Calculated properties

## ZnInGaO4 (space group R3m, rhombohedral), germanium replacing gallium (Ge_Ga), ordered structure, +1 charge state
HSE06 results
Ge–O distance to the 3 nearest O neighbors: 1.84 angstrom
k_stretch(Ge–O) for the 3 nearest O atoms: 12.2 eV/Å²
Ge–O distance (4th to 5th nearest O atoms): 1.89 angstrom
radial spring constant between germanium and the 4th to 5th closest oxygen atoms: 7.6 eV/Å²

## rutile SnO2 (space group P42/mnm), Ge on Sn's site, neutral
r2SCAN results
Ge–O distance to the 4 nearest O neighbors: 1.94 angstrom
k_stretch(Ge–O) for the 4 nearest O atoms: 4.6 eV/Å²
Ge–O distance (5th to 6th nearest O atoms): 1.95 angstrom
radial spring constant between germanium and the 5th to 6th closest oxygen atoms: 3.2 eV/Å²

## α-Al2O3, germanium replacing aluminum (Ge_Al), relaxed off-site Ge configuration, -3 charge state
r2SCAN results
germanium–oxygen separation (3 closest O atoms neighbouring Ge or its initial position): 2.07 angstrom
Ge–O bond-stretching force constant k (3 closest O among the neighbours of Ge and of its original site): 5.9 eV/Å²
interatomic distance between Ge and the 4th through 6th closest of the oxygen atoms adjacent to it or to its unrelaxed position: 2.75 angstrom
Ge–O stretching force constant for the 4th to 6th nearest O among the neighbors of Ge and of its initial site: 2.2 eV/Å²

## alpha-Ga2O3, germanium replacing gallium (Ge_Ga), in the q = +1 charge state
HSE06 results
Ge–O distance to the 3 nearest O neighbors: 1.87 angstrom
k_stretch(Ge–O) for the 3 nearest O atoms: 8.9 eV/Å²
Ge–O distance (4th to 6th nearest O atoms): 1.97 angstrom
radial spring constant between germanium and the 4th to 6th closest oxygen atoms: 3.0 eV/Å²